With DFT-r2SCAN, we obtain for S on Ge's site next to interstitial O in diamond-cubic Ge in Fd-3m (at the measured lattice, charge 0) (remark: such values missed their lab check; one k-point can split like atoms by about 0.3 eV) an initial-state Ge 2p core-level shift ΔEB with respect to the perfect crystal for the atom at 1.7 Å from the defect centre of 0.41 eV, a Ge 2p binding energy shift from the defect-free crystal in the initial-state approximation, for one atom 2.6 Å from the defect centre (lower value of 2 site types at this distance) of -0.87 eV, an initial-state Ge 2p core-level shift (CLS, binding-energy scale) from pristine bulk for one atom in the shell 2.6 Å from the defect center, higher in value of the shell's 2 site classes of 0.72 eV, an initial-state Ge 2p core-level shift ΔEB with respect to the perfect crystal for the atom at 3.3 Å from the defect centre of 0.48 eV, an initial-state Ge 2p core-level shift ΔEB with respect to the perfect crystal for the atom at 3.5 Å from the defect centre of -0.05 eV and an initial-state Ge 2p core-level shift ΔEB with respect to the perfect crystal for the atom at 3.6 Å from the defect centre of -0.05 eV.